DFT results

## TlInTe5 [I-4], I-4 order with 33% unlike pairs
r²SCAN+D3(BJ) results
remark: doubtful: it includes the strain energy of another functional's geometry
formation energy: -0.20 eV/atom

## cubic Zr₆Fe₇Al₁₆ [Fm3̄m]
DFT-PBE results
formation energy: -0.45 eV/atom